Relaxed structures from a DFT study of RhF6 adsorbed on Rh(111) precovered with 5.0 C2H5 per nm²

They can include metastable forms and reference structures, such as a clean host or a free molecule. Learned potentials proposed many of the starting structures, and made any amorphous part.

A slab (C10F6H25Rh65, net moment 0.4 μB), relaxed in rev-vdW-DF2 with the first 32 atoms held:
106
Lattice="10.7803 0 0 -5.3901 9.336 0 0 0 25" pbc="T T F"
Rh 0 1.556 6
Rh 2.695 1.556 6
Rh 5.39 1.556 6
Rh 8.085 1.556 6
Rh -1.347 3.89 6
Rh 1.347 3.89 6
Rh 4.043 3.89 6
Rh 6.738 3.89 6
Rh -2.695 6.224 6
Rh 0 6.224 6
Rh 2.695 6.224 6
Rh 5.39 6.224 6
Rh -4.043 8.558 6
Rh -1.348 8.558 6
Rh 1.348 8.558 6
Rh 4.043 8.558 6
Rh 1.347 0.778 8.2
Rh 4.043 0.778 8.2
Rh 6.738 0.778 8.2
Rh 9.433 0.778 8.2
Rh 0 3.112 8.2
Rh 2.695 3.112 8.2
Rh 5.39 3.112 8.2
Rh 8.085 3.112 8.2
Rh -1.347 5.446 8.2
Rh 1.347 5.446 8.2
Rh 4.043 5.446 8.2
Rh 6.738 5.446 8.2
Rh -2.695 7.78 8.2
Rh 0 7.78 8.2
Rh 2.695 7.78 8.2
Rh 5.39 7.78 8.2
Rh 5.371 4.654 10.345
Rh 1.348 7.004 10.343
Rh -0.008 0.018 10.372
Rh 2.686 0.003 10.364
Rh 5.39 0.002 10.358
Rh 8.09 0.019 10.377
Rh 1.326 2.339 10.392
Rh 4.029 2.328 10.385
Rh 6.745 2.328 10.379
Rh 9.423 2.344 10.409
Rh -2.691 4.664 10.398
Rh -0.007 4.665 10.398
Rh 2.685 4.669 10.387
Rh -1.339 7.007 10.371
Rh 4.044 7.027 10.357
Rh 6.725 7.004 10.36
Rh 5.362 1.539 12.524
Rh 6.732 3.891 12.529
Rh 0.003 6.244 12.525
Rh 2.715 6.221 12.5
Rh 5.403 6.217 12.514
Rh -2.7 6.251 12.526
Rh -4.085 8.55 12.493
Rh 1.307 8.585 12.481
Rh -0.01 1.504 12.606
Rh 2.674 1.565 12.552
Rh -1.356 3.89 12.576
Rh 1.368 3.887 12.551
Rh 4.075 3.904 12.625
Rh -1.395 8.565 12.601
Rh 8.029 1.552 12.665
Rh 3.999 8.528 12.658
C 5.158 4.546 14.321
H 2.745 6.538 14.309
H 6.205 4.102 14.442
H 5.357 5.671 14.406
C 3.053 7.665 14.35
H -2.604 6.327 14.525
H 2.066 8.154 14.531
H 5.453 1.642 14.638
H 2.372 1.673 14.603
F 1.456 3.969 14.629
F 0.347 6.377 14.588
C 0.162 1.365 14.692
C 7.67 1.682 14.735
F -1.375 4.196 14.691
C -1.631 8.322 14.661
H 10.392 0.452 14.938
H -3.731 7.72 14.889
H -0.417 2.244 14.993
H 7.913 2.725 14.979
C -2.704 7.34 15.038
H -0.65 7.974 14.995
H 8.464 1.05 15.147
H -1.817 9.325 15.053
H 6.194 0.181 15.344
C 1.538 1.34 15.299
C 6.317 1.268 15.258
H 4.114 3.11 15.604
C 4.372 4.177 15.581
H 4.859 7.335 15.573
H 1.801 0.343 15.663
H 3.433 4.739 15.664
C 3.831 7.713 15.666
Rh 0.151 4.864 15.857
H 1.601 2.063 16.127
H -2.582 7.005 16.089
H 3.88 8.737 16.063
H 6.132 1.705 16.258
H 3.296 7.102 16.414
H 4.981 4.398 16.477
F 1.643 5.558 16.827
F 0.021 3.362 17.009
F -1.071 5.807 16.965

A slab (C10F6H25Rh65, net moment 0.5 μB), relaxed in rev-vdW-DF2 with the first 32 atoms held:
106
Lattice="10.7803 0 0 -5.3901 9.336 0 0 0 25" pbc="T T F"
Rh 0 1.556 6
Rh 2.695 1.556 6
Rh 5.39 1.556 6
Rh 8.085 1.556 6
Rh -1.347 3.89 6
Rh 1.347 3.89 6
Rh 4.043 3.89 6
Rh 6.738 3.89 6
Rh -2.695 6.224 6
Rh 0 6.224 6
Rh 2.695 6.224 6
Rh 5.39 6.224 6
Rh -4.043 8.558 6
Rh -1.348 8.558 6
Rh 1.348 8.558 6
Rh 4.043 8.558 6
Rh 1.347 0.778 8.2
Rh 4.043 0.778 8.2
Rh 6.738 0.778 8.2
Rh 9.433 0.778 8.2
Rh 0 3.112 8.2
Rh 2.695 3.112 8.2
Rh 5.39 3.112 8.2
Rh 8.085 3.112 8.2
Rh -1.347 5.446 8.2
Rh 1.347 5.446 8.2
Rh 4.043 5.446 8.2
Rh 6.738 5.446 8.2
Rh -2.695 7.78 8.2
Rh 0 7.78 8.2
Rh 2.695 7.78 8.2
Rh 5.39 7.78 8.2
Rh 10.763 0.002 10.349
Rh -4.036 7.003 10.332
Rh 5.393 -0.001 10.394
Rh 8.068 0 10.375
Rh 1.347 2.337 10.377
Rh 4.044 2.333 10.361
Rh 6.73 2.331 10.352
Rh 9.424 2.345 10.366
Rh -0.005 4.685 10.398
Rh 2.676 4.663 10.393
Rh 5.379 4.661 10.361
Rh 8.08 4.664 10.364
Rh -1.343 7.01 10.407
Rh 1.344 7.007 10.406
Rh 4.04 7 10.373
Rh -2.686 9.329 10.392
Rh -0.023 1.58 12.514
Rh 2.708 1.566 12.518
Rh 5.393 1.594 12.513
Rh 8.055 1.596 12.5
Rh -1.363 3.884 12.542
Rh -2.676 6.242 12.509
Rh 5.37 6.224 12.478
Rh -4.06 8.593 12.529
Rh 1.332 3.89 12.559
Rh 4.019 3.904 12.606
Rh 6.715 3.938 12.627
Rh 2.704 6.241 12.552
Rh -0.005 6.28 12.572
Rh 4.085 8.593 12.611
Rh -1.377 8.611 12.674
Rh 1.404 8.604 12.652
C 6.798 5.267 14.273
H -3.018 5.911 14.324
H 5.965 6.044 14.326
H -4.415 8.482 14.398
C 5.252 8.78 14.386
H 0.016 1.687 14.536
H 2.591 5.96 14.504
F -1.551 3.827 14.628
H 2.402 1.183 14.691
F 1.089 3.665 14.669
C 3.785 4.076 14.671
F -0.021 6.212 14.658
C 1.732 8.76 14.73
C -1.718 8.707 14.752
H 7.636 1.547 14.893
H 3.024 3.339 14.928
H -2.424 7.894 14.976
H 4.812 7.95 14.963
H 2.744 8.4 14.955
C -0.281 0.763 15.113
H 5.901 1.199 15.077
H 4.755 3.75 15.053
C 3.388 5.444 15.141
H 1.025 8.013 15.115
H -0.752 8.401 15.167
C 3.202 0.695 15.306
C 6.909 0.808 15.293
H 4.226 6.139 15.267
H 4.013 1.424 15.412
H 9.477 0.942 15.459
H 6.828 3.469 15.561
C 6.787 4.562 15.644
Rh -0.197 4.621 15.872
H 0.381 0.831 15.993
H 2.807 5.393 16.087
H 5.891 4.843 16.214
H 7.663 4.876 16.23
H 2.741 0.568 16.304
H 7.039 0.815 16.394
F -1.482 5.596 16.888
F -0.369 3.082 16.967
F 1.141 5.332 17.024

A slab (C10F6H25Rh65, net moment 0.4 μB), relaxed in rev-vdW-DF2 with the first 32 atoms held:
106
Lattice="10.7803 0 0 -5.3901 9.336 0 0 0 25" pbc="T T F"
Rh 0 1.556 6
Rh 2.695 1.556 6
Rh 5.39 1.556 6
Rh 8.085 1.556 6
Rh -1.347 3.89 6
Rh 1.347 3.89 6
Rh 4.043 3.89 6
Rh 6.738 3.89 6
Rh -2.695 6.224 6
Rh 0 6.224 6
Rh 2.695 6.224 6
Rh 5.39 6.224 6
Rh -4.043 8.558 6
Rh -1.348 8.558 6
Rh 1.348 8.558 6
Rh 4.043 8.558 6
Rh 1.347 0.778 8.2
Rh 4.043 0.778 8.2
Rh 6.738 0.778 8.2
Rh 9.433 0.778 8.2
Rh 0 3.112 8.2
Rh 2.695 3.112 8.2
Rh 5.39 3.112 8.2
Rh 8.085 3.112 8.2
Rh -1.347 5.446 8.2
Rh 1.347 5.446 8.2
Rh 4.043 5.446 8.2
Rh 6.738 5.446 8.2
Rh -2.695 7.78 8.2
Rh 0 7.78 8.2
Rh 2.695 7.78 8.2
Rh 5.39 7.78 8.2
Rh 6.73 2.34 10.342
Rh 2.674 9.328 10.345
Rh 0.006 0.021 10.356
Rh 1.349 2.339 10.376
Rh 4.037 2.341 10.359
Rh 9.43 2.336 10.381
Rh -0.018 4.66 10.402
Rh 2.665 4.683 10.379
Rh 5.38 4.679 10.357
Rh 8.075 4.672 10.393
Rh -4.04 6.999 10.384
Rh -1.346 6.993 10.422
Rh 1.331 6.996 10.386
Rh 4.017 7.011 10.381
Rh -2.688 9.331 10.368
Rh -0.009 9.311 10.374
Rh 2.671 1.57 12.53
Rh 5.333 1.566 12.479
Rh 8.064 1.565 12.473
Rh -1.376 3.876 12.548
Rh 4.003 3.871 12.5
Rh 6.687 3.888 12.521
Rh -4.029 8.561 12.502
Rh 4.061 8.599 12.507
Rh 0.011 1.511 12.632
Rh 1.308 3.896 12.607
Rh -2.715 6.239 12.571
Rh 0.046 6.25 12.575
Rh 5.372 6.242 12.552
Rh 1.353 8.608 12.643
Rh 2.756 6.237 12.654
Rh -1.372 8.604 12.667
C 6.891 0.553 14.328
H 7.653 1.415 14.336
H 5.201 6.461 14.337
H 3.989 9.161 14.306
C 10.208 0.611 14.443
H -0.284 5.911 14.431
C 4.043 6.214 14.4
H 5.937 1.124 14.455
F -1.695 3.581 14.617
F 6.398 3.763 14.592
H 2.736 1.45 14.746
C 1.014 4.085 14.67
F -2.856 6.139 14.684
C -1.584 8.859 14.744
H 9.648 1.443 14.905
H 4.029 4.065 14.903
H 3.7 7.147 14.873
H 0.282 3.329 14.964
H -2.385 8.155 14.998
H -4.31 8.589 14.965
H 1.995 3.817 15.068
C 0.579 5.47 15.056
H 1.396 6.199 15.113
H -0.648 8.432 15.123
C 3.546 0.906 15.3
H 4.42 1.571 15.316
C 0.414 0.009 15.419
C 3.962 5.064 15.381
H 2.768 8.727 15.708
C 1.764 9.17 15.655
Rh 7.788 4.482 15.84
H 1.042 8.366 15.845
H 1.028 0.789 15.883
H 3.041 5.122 15.973
H 0.002 5.461 16.009
H 4.816 5.117 16.081
H 5.266 8.828 16.235
H 3.181 0.836 16.342
H 7.083 0.573 16.473
F 7.657 2.844 16.805
F 6.51 5.362 16.943
F -1.618 5.121 16.994

A slab (C10F6H25Rh65, net moment 0.4 μB), relaxed in rev-vdW-DF2 with the first 32 atoms held:
106
Lattice="10.7803 0 0 -5.3901 9.336 0 0 0 25" pbc="T T F"
Rh 0 1.556 6
Rh 2.695 1.556 6
Rh 5.39 1.556 6
Rh 8.085 1.556 6
Rh -1.347 3.89 6
Rh 1.347 3.89 6
Rh 4.043 3.89 6
Rh 6.738 3.89 6
Rh -2.695 6.224 6
Rh 0 6.224 6
Rh 2.695 6.224 6
Rh 5.39 6.224 6
Rh -4.043 8.558 6
Rh -1.348 8.558 6
Rh 1.348 8.558 6
Rh 4.043 8.558 6
Rh 1.347 0.778 8.2
Rh 4.043 0.778 8.2
Rh 6.738 0.778 8.2
Rh 9.433 0.778 8.2
Rh 0 3.112 8.2
Rh 2.695 3.112 8.2
Rh 5.39 3.112 8.2
Rh 8.085 3.112 8.2
Rh -1.347 5.446 8.2
Rh 1.347 5.446 8.2
Rh 4.043 5.446 8.2
Rh 6.738 5.446 8.2
Rh -2.695 7.78 8.2
Rh 0 7.78 8.2
Rh 2.695 7.78 8.2
Rh 5.39 7.78 8.2
Rh 10.765 0.003 10.349
Rh 4.031 7.013 10.341
Rh 5.393 0.001 10.394
Rh 8.068 0 10.374
Rh -1.349 2.342 10.365
Rh 1.352 2.343 10.383
Rh 4.051 2.333 10.36
Rh 6.737 2.331 10.353
Rh -2.683 4.662 10.39
Rh -0.002 4.687 10.397
Rh 2.693 4.667 10.37
Rh 5.39 4.66 10.359
Rh -1.345 7.012 10.401
Rh 1.341 7.009 10.412
Rh 6.738 6.992 10.361
Rh -2.686 9.332 10.391
Rh 0.002 1.581 12.514
Rh 2.727 1.592 12.531
Rh 5.397 1.603 12.508
Rh 8.072 1.568 12.5
Rh 1.357 3.894 12.539
Rh -2.708 6.236 12.54
Rh 5.405 6.225 12.469
Rh 2.673 6.252 12.52
Rh -4.049 8.584 12.535
Rh -1.341 3.885 12.56
Rh 4.056 3.944 12.632
Rh 6.75 3.901 12.615
Rh -0.013 6.282 12.575
Rh 4.096 8.61 12.608
Rh -1.368 8.621 12.668
Rh 1.403 8.594 12.662
C 3.932 5.275 14.272
H 2.983 5.957 14.311
H 4.792 6.019 14.312
H -4.416 8.405 14.381
C 5.266 8.766 14.385
H 0.14 1.656 14.542
H -2.607 5.952 14.495
H 2.477 1.417 14.568
F 1.489 3.897 14.621
F -1.148 3.624 14.667
C 6.929 4.113 14.683
F -0.181 6.206 14.665
C 1.736 8.613 14.746
C -1.702 8.885 14.732
H 2.727 8.184 14.945
H 7.74 1.358 14.952
H 7.682 3.374 14.964
H 4.799 7.955 14.97
H -2.466 8.148 15.016
C -0.18 0.746 15.126
H 4.164 1.637 15.131
H 5.955 3.803 15.064
C 7.34 5.487 15.123
H 0.992 7.89 15.106
C 3.314 0.944 15.164
H 6.013 1.091 15.242
H 6.521 6.213 15.204
H -0.753 8.555 15.168
C 7.008 0.643 15.373
H 9.599 0.971 15.505
H 3.778 3.539 15.631
C 3.901 4.627 15.67
Rh 0.106 4.621 15.871
H 0.513 0.774 15.985
H -2.886 5.448 16.086
H 2.9 0.971 16.192
H 4.819 4.864 16.226
H 3.05 5.02 16.248
H 7.209 0.592 16.462
F 0.38 3.081 16.949
F 1.354 5.657 16.873
F -1.254 5.243 17.051
